Calculated properties

## K2SBrCl5 (space group I4mm)
MS0 results
volume: 27.1 Å³ per atom